Crystal, Space group, Case, Theory, Remark, Result
VTe2, P-3m1, in the SnTe2 lattice, r2SCAN+SOC, -, electronic density of states near the Fermi level (within about 0.2 eV) 0.718 states/eV per atom; largest atomic spin magnetic moment 2.078 μB; maximum magnitude of the site-projected orbital moment 0.028 μB
Ru2CO, I4_1/amd, -, HISS, doubtful: it relaxed to a cell whose proportions differ from the given one's by over 8%, electronic density of states near the Fermi level (within about 0.2 eV) 0.377 states/eV per atom